Crystal & Symmetry & Case & Functional & Remark & Formation energy [eV] \\
\hline
Al$_{4}$AuCaGe$_{2}$ & R-3m, rhombohedral & neutral vacant germanium site, supercell size: 32 atoms, reference: pure elements & HSE06 hybrid DFT & doubtful: it includes the strain energy of another functional's geometry & 2.06 \\
Sn$_{3}$CoAg$_{2}$Se$_{8}$ & R-3m, rhombohedral & neutral vacant tin site, supercell size: 28 atoms, reference: pure elements & DFT (PBEsol) & - & 2.91 \\
TaNbCo5Ni & P4/mmm & neutral Nb-on-Co antisite (next to 6 Co, 2 Nb, 2 Ni and 2 Ta), 32-atom cell, from the pure elements & MACE-MPA-0 (machine-learned potential) & - & 1.48 \\
ZrGe & Cmcm, orthorhombic & neutral carbon interstitial defect, Zr-rich limit, 24-atom supercell & DFT (PBEsol) & - & 1.98 \\
MoWNb$_{2}$Se$_{8}$ & P-6m2, hexagonal & neutral tungsten-on-niobium antisite, supercell size: 36 atoms, reference: pure elements & PET-MAD-S 1.6 (machine-learned potential) & doubtful: it includes the strain energy of another functional's geometry & 0.98 \\
Sr2MgIn7 & P-4m2 & neutral Ar interstitial, 30-atom cell, from the pure elements & r²SCAN+SOC & doubtful: it includes the strain energy of another functional's geometry & 3.09 \\
AlIn$_{3}$P$_{2}$As$_{2}$ & P3m1, trigonal & neutral native aluminum interstitial, supercell size: 32 atoms, reference: pure elements & MACE-MPA-0 (machine-learned potential) & - & 1.62 \\
RbNa4I5 & C2/m & neutral I vacancy (next to 4 Na and 2 Rb), 30-atom cell, from the pure elements & r2SCAN meta-GGA & - & 3.96 \\
Al$_{2}$Ga$_{2}$NP$_{3}$ & P1, triclinic & neutral vacant gallium site (next to 1 N), supercell size: 32 atoms, reference: pure elements & LAK & doubtful: it includes the strain energy of another functional's geometry & 3.58 \\
Pd$_{6}$Ba$_{2}$BSb & C2/m, monoclinic & neutral vacant palladium site, supercell size: 30 atoms, reference: pure elements & r2SCAN meta-GGA & - & 0.95 \\
SnSSe & P6$_{3}$mc, hexagonal & neutral tin-on-selenium antisite, supercell size: 24 atoms, reference: pure elements & r²SCAN+D3(BJ) & doubtful: a label or description may not fit the structure that was computed & 1.67 \\
PtSn$_{4}$S$_{10}$ & P-3m1, trigonal & neutral vacant sulfur site (site 4 of 5), supercell size: 45 atoms, reference: pure elements & optB88-vdW & doubtful: it includes the strain energy of another functional's geometry & 1.33 \\
ordered In$_{0.4}$Ga$_{0.6}$Sb & I-4m2, tetragonal & neutral vacant indium site, supercell size: 30 atoms, reference: pure elements & r²SCAN+D3(BJ)-ATM+SOC & doubtful: it includes the strain energy of another functional's geometry & 2.50 \\
MnSrTeO$_{6}$ & P312, trigonal & neutral krypton interstitial defect, supercell size: 27 atoms, reference: pure elements & DFT (PBEsol) & - & 4.43 \\
TiHfS$_{2}$Se$_{2}$ & C2/m, monoclinic & neutral vacant sulfur site, supercell size: 36 atoms, reference: pure elements & HSE06+D3(BJ) & doubtful: it includes the strain energy of another functional's geometry & 3.82 \\
PtCu3 & C2/m & neutral Cu vacancy (site 2 of 3), 32-atom cell, Cu-rich & PET-MAD-S 1.6 (machine-learned potential) & - & 1.32 \\
Ga5N2As3 & C2 & neutral N vacancy, 30-atom cell, from the pure elements & HSE06 hybrid DFT & doubtful: it includes the strain energy of another functional's geometry & 2.30 \\
Mo$_{5}$Ge$_{3}$C & P6$_{3}$/mcm, hexagonal & neutral vacant carbon site, supercell size: 36 atoms, reference: pure elements & DFT-LDA & doubtful: it includes the strain energy of another functional's geometry & 0.80 \\
Sn$_{3}$CdMg$_{2}$O$_{6}$ & Cm, monoclinic & neutral vacant magnesium site (site 2 of 2), supercell size: 48 atoms, reference: pure elements & SevenNet-0+D3(BJ) (machine-learned potential) & - & 4.68 \\
Al$_{3}$Ga$_{3}$P$_{4}$As$_{2}$ & Cm, monoclinic & neutral gallium-on-arsenic antisite (site 2 of 2), supercell size: 36 atoms, reference: pure elements & r²SCAN+D3(BJ)-ATM & doubtful: it includes the strain energy of another functional's geometry & 3.04 \\
InCuAu$_{14}$ & Amm2, orthorhombic & neutral vacant gold site (site 1 of 7), supercell size: 32 atoms, reference: pure elements & r2SCAN meta-GGA & - & 0.44 \\
Sn$_{3}$Ru$_{2}$Ti$_{3}$ & P-62m, hexagonal & neutral tin-on-ruthenium antisite, supercell size: 24 atoms, reference: pure elements & r2SCAN meta-GGA & - & 1.80 \\
InGa3P3Sb & Pmm2 & neutral Ga interstitial, 32-atom cell, from the pure elements & PET-OMAD-S (machine-learned potential) & - & 2.13 \\
CuLi$_{6}$B$_{4}$O$_{10}$ & P1, triclinic & neutral vacant lithium site (site 6 of 6), supercell size: 42 atoms, reference: pure elements & AM05 & doubtful: it includes the strain energy of another functional's geometry & 2.51 \\
In$_{2}$Ir & Fm-3m, cubic & neutral native iridium interstitial, Ir-rich limit, 24-atom supercell & LAK & doubtful: it includes the strain energy of another functional's geometry & -0.01 \\
Ag7Cu & P4/mmm & neutral Ag vacancy (site 2 of 4), 32-atom cell, Cu-rich & MACE-MPA-0 (machine-learned potential) & - & 0.76 \\
SnAg$_{2}$PdMg$_{4}$ & R-3m, rhombohedral & neutral tin-on-magnesium antisite (14-fold site), supercell size: 32 atoms, reference: pure elements & r2SCAN meta-GGA & - & 0.70 \\
In$_{2}$ScYN$_{4}$ & I4/mmm, tetragonal & neutral vacant nitrogen site (next to 4 In, 1 Sc and 1 Y), supercell size: 32 atoms, reference: pure elements & r²SCAN+D3(BJ)-ATM & - & 2.20 \\
Al$_{5}$Ga$_{2}$As$_{7}$ & R3m, rhombohedral & neutral aluminum-on-gallium antisite (site 1 of 2), supercell size: 42 atoms, reference: pure elements & HSE06 hybrid DFT & doubtful: it includes the strain energy of another functional's geometry & -0.32 \\
Au5Ag2Cu & C2/m & neutral Ag-on-Au antisite (next to 8 Au and 4 Cu), 32-atom cell, from the pure elements & PET-OMat-S (machine-learned potential) & - & -0.01 \\
Ga$_{4}$AsBi$_{3}$ & P-43m, cubic & neutral vacant arsenic site, supercell size: 32 atoms, reference: pure elements & PET-OMat-S (machine-learned potential) & - & 2.29 \\
TaS$_{2}$H & R3m, rhombohedral & neutral vacant sulfur site (site 2 of 2), supercell size: 28 atoms, reference: pure elements & HSE06+D3(BJ) & doubtful: it includes the strain energy of another functional's geometry & 3.45 \\